Calculated properties

baddeleyite (zirconia), Cl_O–F_O complex, charge state +2, at the O site coordinated by 3 Zr at 2.05–2.16 Å / DFT-r2SCAN / q_Bader(O) for one atom 4.0 Å from the defect center: -1.33 e / q_Bader(O) for one atom 4.2 Å from the defect center: -1.30 e / q_Bader(O) for one atom 5.3 Å from the defect center: -1.33 e
palladium monosilicide (Pnma), point defect Pdᵢ / RPBE + transition-state theory with r2SCAN vibrations (remark: the same calculation in r2SCAN missed its lab check on diffusion in compounds) / log10 of the defect diffusion coefficient along the b axis in cm²/s at 300 °C: -12.6
the reaction RuO4(g) + 4 CH3OH(g) → Ru(s) + 4 HCHO(g) + 4 H2O(g) / optB88-vdW//rev-vdW-DF2 (remark: this method missed its lab check, putting depositions too far uphill) / E_elec(products) − E_elec(reactants): -1.64 eV / Gibbs reaction energy at 200 °C, all gases at 1 bar each: -4.11 eV / Gibbs reaction energy at 300 °C, all gases at 1 bar each: -4.55 eV / Gibbs reaction energy at 400 °C, all gases at 1 bar each: -4.98 eV
*CH₂CH₂I → *CH₂ICH + *H over W(110) / harmonic transition-state theory on r2SCAN+rVV10//rev-vdW-DF2 (remark: the same calculation in rev-vdW-DF2 missed its lab check on barriers; the path may rise further; only an estimate, as no saddle converged) / base-10 logarithm of the forward reaction rate constant in s⁻¹ at 200 °C: 10.8 / base-10 logarithm of the forward reaction rate constant in s⁻¹ at 300 °C: 11.3 / base-10 logarithm of the forward reaction rate constant in s⁻¹ at 400 °C: 11.7 / lg(k_rev/s⁻¹) at 300 °C, site-normalised, unit coverages: 8.0
low-density a-InGaZnO₄ (ρ = 5.24 g/cm³), O atom (neighbours Ga at 1.81 Å (which has 4 O), Ga at 1.86 Å (3 O), In at 2.39 Å (4 O); 3.21 Å from the defect) at an O vacancy holding one H (charge -1; as H on metal; the missing O was bonded to 2 Ga and 1 Zn; nearest metals Ga at 2.0 Å, Ga at 2.2 Å, In at 2.6 Å, Zn at 2.6 Å and Ga at 3.3 Å) / r2SCAN ΔSCF (remark: not checked against measurements; a learned potential made the glass; it may ionize in a larger cell; metals trap two of the electrons, and in HSE06 such forms are almost never as stable as charge +1; without the cell's charged background, about 0.2 eV higher per unit of positive charge) / ΔBE(O 1s) relative to the O mean in the defect-free film: -0.77 eV
intermediate in the gas-phase exchange of ligands between CuI and AlCl₃ to give CuCl and AlCl₂I, in the singlet state, with the new bonds and those yet to be cleaved / PW6B95-D3(BJ)//ωB97X-D3(BJ) (remark: not checked against measurements) / enthalpy change from the free reactants at 298 K: -151.9 kJ/mol
hydrogenated amorphous silicon nitride (SiN:H) with 20% H (modelled as Si44N62H26), reaction Si-H + H2 → Si-H + H2 of one molecule with one Si-H bond, at one 1.49 Å bond picked for a low transition state, with the attacked Si bonded to 1 H and 3 N, and the leaving H to 1 Si, in the product / r2SCAN+rVV10 (remark: the glass is a bond-switching model) / Bader charge on Si at the site of attack: 3.00 e / Bader charge q of the attacking H from the incoming molecule: -0.69 e
surface ring cyclo[CCHCHCHCH] on Si-terminated PtSi(011) (in the setting with b < a < c) / rev-vdW-DF2 (remark: this method missed its lab check) / E_f (vs. CH₄(g), H₂(g)): 5.34 eV
β-Ga2O3 (C2/m), Ca on Ga's site, octahedral Ga site, charge -1, no free-carrier scattering, 1e20 defects/cm³ / r2SCAN + T-matrix and Boltzmann transport (remark: this method missed its lab check on dopants that give free carriers) / average defect scattering rate of 1.5 THz phonons from mass contrast alone: 0.072 ns⁻¹ / average defect scattering rate of 2 THz phonons from mass contrast alone: 0.26 ns⁻¹ / average defect scattering rate of 3 THz phonons from mass contrast alone: 1.1 ns⁻¹ / average defect scattering rate of 4 THz phonons from mass contrast alone: 7.3 ns⁻¹ / average defect scattering rate of 6 THz phonons from mass contrast alone: 22 ns⁻¹
A-type lanthanum oxide, point defect Al_La, charge +1, spin 1/2, about Cs symmetry, nucleus: La with 7 O at 2.35 to 2.74 Å, 2.74 Å from the atom with the most spin, mean of 2 alike / DD-PBE0 on HSE06 geometries / atomic spin population (Voronoi partitioning): -0.005 electrons
adsorbate-free GaP(001) in the 2×4 mixed-dimer structure, reaction In(CH3)3(g) → In(CH3)2* + CH3* (dissociative adsorption; In(CH3)2 goes to the P atom and CH3 to the Ga atom) at the two atoms of one dimer (bare Ga and bare P), surface supercell of 2.36 nm² / r2SCAN+rVV10 / zero-point vibrational energy (ZPVE) correction to the reaction energy of the product relative to the separated reactants: 0.05 eV
wurtzite-structure AlN with 25% of its cation sites occupied by Sc, (0001) film, 0% epitaxial strain, one Al₃₆Sc₁₂N₄₈ SQS supercell / r2SCAN+rVV10 / calculated density: 3.366 g/cc / effective polar phonon frequency normal to the c axis: 628 cm^-1 / effective polar phonon frequency (∥ c): 519 cm^-1